An O atom (neighbours Ga at 1.83 Å (which has 4 O), Ga at 1.83 Å (4 O), Zn at 1.95 Å (4 O)) in amorphous Ga-Zn-O with Ga:Zn = 1:1 (quenched sample no. 5, free of defects, convolved with a 1 eV broadening function, energies calibrated on the observed peak of ZnO) was studied in r2SCAN with half a core hole (remark: not checked against measurements; a learned potential made the glass), where its O K-edge XANES peak height (absolute cross section, peak 1 of 2) equals 1.68 Mb and its O K-edge XAS peak cross-section (peak 2 of 2) equals 0.46 Mb.

Within r2SCAN with a full core hole, an O atom (neighbours Ga at 1.82 Å (which has 4 O), Ga at 1.88 Å (4 O), In at 2.11 Å (5 O)) in amorphous In-Ga-Zn oxide (In:Ga:Zn = 1:3:2) (defect-free, quenched sample 6, 1 eV broadening, energy scale calibrated to ZnO's measured peak) (remark: not checked against measurements; a learned potential made the glass) is found to have an O K-edge XANES peak height (absolute cross section, peak 1 of 4) of 1.10 Mb, an O K-edge XAS peak cross-section (peak 2 of 4) of 0.82 Mb, an O K-edge XANES intensity at the top of peak 3 of 4 (as a cross section) of 0.61 Mb and an O K-edge absorption cross section at the 4th of 4 peaks of 0.37 Mb.